{"formula": "gallium mononitride (GaN)", "case": "fluorine–beryllium defect pair (F_N–Be_Ga), charge +1, atom: Be with 3 N at 1.70 to 1.71 Å, part of the defect", "xc": "r2SCAN", "ground-state Bader charge of Be [e]": 1.70}